Ru(acac)2(CO)2* → Ru(acac)2(CO)* + CO* step on ruthenium (0001) bearing 5.0 adsorbed O atoms per nm², 1.59 nm² cell, acac: acetylacetonate by rev-vdW-DF2 (remark: this method missed its lab check on clean surfaces' barriers) => activation energy from the adsorbed reactant 0.29 eV, TS energy shift, covered minus clean surface, gas-referenced 0.50 eV
CH3CH2OH* → CH3CHOH* + H* on Mo(110) precovered with 8.9 Cl/nm², cell cross-section 1.12 nm^2 by r2SCAN+rVV10//rev-vdW-DF2 (remark: the same calculation in rev-vdW-DF2 missed its lab check on clean surfaces' barriers; the layer rearranges into a higher form than its reference, and a lower one may exist; only an estimate, as no saddle converged) => activation energy from the adsorbed reactant 1.50 eV, transition-state energy relative to the gas-phase reactant 1.19 eV
reaction Cu(Cp)* → Cu(cyclo[CCHCHCHCH])* + H* on Al/Cu-terminated η2-CuAl(001) (axes b < c < a) by optB88-vdW//rev-vdW-DF2 (remark: the same calculation in rev-vdW-DF2 missed its lab check) => activation energy from the adsorbed reactant 1.33 eV
surface step Si3H8(ads) → SiH3SiH2(ads) + SiH3(ads) on Co/Si-terminated CoSi(100) with a preadsorbed iPr-amd coverage of 1.3 nm⁻², 1.56 nm² cell, iPr-amd: N,N'-diisopropylacetamidinate by r2SCAN+rVV10//rev-vdW-DF2 (remark: the same calculation in rev-vdW-DF2 missed its lab check on clean surfaces' barriers; an adsorbate has partly split; an adsorbed state may be short-lived; it may split as it lands; the slab's lower magnetic state isn't used) => activation energy from the adsorbed reactant 0.47 eV
the reaction CH2C(C)CH2* → CH2C(C)CH* + H* on Al-terminated D023-ZrAl3(110) by RPBE//rev-vdW-DF2 => activation energy from the adsorbed reactant 1.51 eV
the reaction Hf(MeCp)(NH3)* → Hf(MeCp)(NH2)* + H* on Hf/N-terminated HfN(100) by rev-vdW-DF2 (remark: this method missed its lab check; the barrier may be too low, as DFT didn't follow the whole path) => activation energy from the adsorbed reactant 0.26 eV
reaction Ru(CO)4* → Ru(CO)3* + CO* on Ru/Si-terminated CsCl-type RuSi(110) precovered with 4.1 I per nm², cell cross-section 0.97 nm^2 by r2SCAN+rVV10//rev-vdW-DF2 (remark: the same calculation in rev-vdW-DF2 missed its lab check on clean surfaces' barriers; the saddle has no imaginary mode on a rigid slab; the saddle is mainly another motion than the bond's breaking) => activation energy from the adsorbed reactant 0.40 eV, transition-state energy relative to the gas-phase reactant -2.22 eV
reaction AlH2(hfac)* → AlH2* + hfac* on Al/Cu-terminated θ-CuAl2(101), hfac: hexafluoroacetylacetonate by r2SCAN+rVV10//rev-vdW-DF2 (remark: the same calculation in rev-vdW-DF2 missed its lab check; the saddle has no imaginary mode on a rigid slab; the surface itself rearranges; the barrier may be too low, as DFT didn't follow the whole path; DFT didn't follow the whole path) => activation energy from the adsorbed reactant 1.56 eV, transition-state energy relative to the gas-phase reactant -0.83 eV
scission of Mo(CO)6* into Mo(CO)5* and CO* on Si-terminated MoSi2 (112) in its tetragonal form, precovered with 3.6 N(CH3)2 per nm², cell cross-section 1.65 nm^2 by optB88-vdW//rev-vdW-DF2 (remark: the same calculation in rev-vdW-DF2 missed its lab check on clean surfaces' barriers) => activation energy from the adsorbed reactant 1.74 eV, transition-state energy relative to the gas-phase reactant 1.13 eV
splitting of surface-bound Si2Cl6 into adsorbed SiCl2SiCl3 and one chlorine adatom on the silicon-terminated (10-12) face of NbSi2 precovered with 5.2 bromine atoms per square nanometer, cell cross-section 1.53 nm^2 by rev-vdW-DF2 (remark: this method missed its lab check on clean surfaces' barriers; the surface itself rearranges; DFT didn't follow the whole path) => activation energy from the adsorbed reactant 0.94 eV
reaction Ir(CH2CHCHCH2)(Cp)* → Ir(CH2CHCCH2)(Cp)* + H* on Ir(211) precovered with 7.7 NH per nm², cell cross-section 1.82 nm^2 by optB88-vdW//rev-vdW-DF2 (remark: the same calculation in rev-vdW-DF2 missed its lab check on clean surfaces' barriers; the barrier may be too high, as the path starts above the reactants' lowest state) => activation energy from the adsorbed reactant 1.16 eV
surface reaction CH3CH(CH3)OH* → CH3CH(CH2)OH* + H* on the (111) face of rhodium at an initial methylcyclopentadienyl (MeCp) coverage of 1.9 nm⁻², cell cross-section 1.57 nm^2 by RPBE//rev-vdW-DF2 (remark: the reactant is unbound in this method, so this means little) => activation energy from the adsorbed reactant 1.24 eV